First-principles data

compound & system & theory & remark & shortest N-Ru distance from the solute [Å] & net Bader charge of the N solute [e] & volume of the Voronoi polyhedron around the N solute [Å^3] \\
\hline
N at the symmetric [1-100] tilt grain boundary with (11-22) boundary plane in hcp Ru & lowest-energy site, one solute atom per 0.95 nm² & r²SCAN & - & 1.90 & -1.07 & 9.3 \\
N at the coincidence interface of Ru(0001) with N-terminated wurtzite AlN(000-1) & ground-state solute site, one solute per 0.76 nm² of interface, lattice-matched at 4:3 surface cells with a 30° twist, AlN strained by 0.5% and 0.5% & r²SCAN & an idealized interface, with no sites tried inside the AlN & 1.93 & -0.93 & 11.8 \\